r2SCAN+D3(BJ) gives Sr3CuAg2As3 [R32] a near-Fermi-level density of states (DOS, window half-width ≈ 0.4 eV) of 0.160 states/eV per atom and an energy of mixing ΔE_mix (reference states: SrCuAs and SrAgAs, both in space group P-6m2) of -1.742 meV per atom.
r2SCAN gives BaPd2Zn2 [Fmmm] a near-Fermi-level density of states (DOS, window half-width ≈ 0.4 eV) of 0.345 states/eV per atom and a Γ-point frequency of the computational cell's topmost phonon branch of 176.8 1/cm.